Mo4WTa5 (110) surface (space group P4/mmm), 9.0 Å film by LDA (remark: doubtful) → average DOS within approximately ±0.2 eV of the Fermi level 0.768 states/eV per atom
ScNiP (space group Pnma), (010) surface, 5.6 Å film by vdW-DF3-opt2 → average DOS within approximately ±0.2 eV of the Fermi level 0.703 states/eV per atom
AuGeP2 (110) surface (space group I-42d), 5.9 Å film by HSE06 → average DOS within approximately ±0.2 eV of the Fermi level 0.506 states/eV per atom
Pd2Nb (space group Immm) by LDA → average DOS within approximately ±0.2 eV of the Fermi level 0.627 states/eV per atom, ⟨v_F⟩ 5.400 10⁵ m/s
In3Cu2Y3 (10-10) surface (space group P-62m), 6.5 Å film by LDA (remark: doubtful) → average DOS within approximately ±0.2 eV of the Fermi level 1.083 states/eV per atom
VZrSe4 (space group P2/m), 2D sheet, 2 layers by rVV10 → average DOS within approximately ±0.2 eV of the Fermi level 0.506 states/eV per atom, spin polarization near E_F 80.52 %, highest spin moment of any atom 1.234 μB
Nb3Ti4 (110) surface (space group I4/mmm), 9.2 Å film by HSE06 → average DOS within approximately ±0.2 eV of the Fermi level 1.106 states/eV per atom
HfFeGe (space group I4/mmm), (001) surface, 6.6 Å film by GGA-PBEsol → average DOS within approximately ±0.2 eV of the Fermi level 0.536 states/eV per atom, highest spin moment of any atom 0.000 μB